Formula; Symmetry; System; experiment; Functional; Result
CuI; Fm-3m; -; CuI (sphalerite, F-43m): band gap = 2.95 eV (298 K, direct); HSE; calculated bandgap energy 0.9 eV
Ba-Sr-Ir-Pt compound Ba₃SrIrPt₃; P6₃/mmc, No. 194; -; -; r²SCAN+rVV10; magnetic moment 0.0 Bohr magnetons per atom
B2 Se4 Ta1; P3m1, No. 156; -; -; GGA-PBE; magnetic moment 0.0 Bohr magnetons per atom
calcium zinc tin phosphide (CaZnSn₂P₄); I4̄, No. 82; -; -; r²SCAN; volume 26 Å³/atom
calcium telluride (CaTe₃); Im3̄m, No. 229; wavelength: 633, thickness: 10; -; PBEsol, for the best-conducting or the mean polarisation; ħω_p of the lowest plasmon (most conductive polarisation or polarisation average) 2.87 eV
Li2TiN2; P-3m1; -; -; optB86b-vdW; calculated bandgap energy 0.9 eV
Cl1 Ga1 Se1; Pnnm, No. 58; -; -; HSE06+D3; volume 25 Å³/atom
inverse perovskite potassium auride oxide; -; -; -; HSE; calculated minimum direct energy gap 1.52 eV
rubidium calcium oxide (Rb₂CaO₂); Ibam, No. 72; -; -; r²SCAN; "density ρ 3.64 g/cm³; energy relative to competing phases 63 meV atom⁻¹; E_coh 3.71 eV atom⁻¹"
F6 Hg3 O1 Sb2; C2, No. 5; -; -; r²SCAN with independent particles and HSE06's gap; "independent-particle electronic dielectric constant 3.76; spread of the absorption onset energy E_onset between polarisations 0.89 eV; theoretical maximum solar cell efficiency for a film 500 nm thick 3.6 %; optical absorption coefficient α at 589 nm 0.00 per μm"
potassium gold arsenide (K₂AuAs); Cmcm, No. 63; -; -; r²SCAN+rVV10; magnetic moment 0.0 Bohr magnetons per atom
lanthanum manganese gallium oxide (La₂MnGaO₆); C2/m, No. 12; -; -; r²SCAN; volume 12 Å³/atom
gallium(III) arsenate (GaAsO₄); C222₁, No. 20; -; -; HSE; calculated minimum direct energy gap 5.41 eV
CsNaO; P4/nmm; -; -; r²SCAN+rVV10; magnetic moment 0.0 Bohr magnetons per atom
bismuth titanium tin oxide (Bi₄Ti₂SnO₁₂); R3, No. 146; wavelength: 1064; -; crystal optics for second-harmonic generation (r²SCAN's bands, shifted to HSE06's gap); "Poynting-vector walk-off ρ (optimal PM direction, λ = 1064 nm) 5.6 deg; birefringence (λ = 1064 nm) 0.209; min. phase-matched λ_2ω 342 nm"
B1 H1 O4 Zn2; P2₁, No. 4; wavelength: 532; -; crystal optics for second-harmonic generation (r²SCAN+rVV10's bands, shifted to HSE06's gap); "Poynting-vector walk-off ρ (optimal PM direction, λ = 532 nm) 3.6 deg; birefringence (λ = 532 nm) 0.102; min. phase-matched λ_2ω 252 nm"